Simulation summary

| Compound | Symmetry | System | Theory | Result |
|---|---|---|---|---|
| BaH₄O₂Br₂ | C2/c, monoclinic | (001) face, slab thickness = 15.2 Å | GGA-PBEsol | VBM depth below vacuum 6.56 eV |
| Li₂B₂S₅ | Cmcm, orthorhombic | Ge_{B}, 1 of 8 replaced | LAK | net μ_spin per cell 1 Bohr magnetons; maximum atom-resolved spin moment 0.288 Bohr magnetons |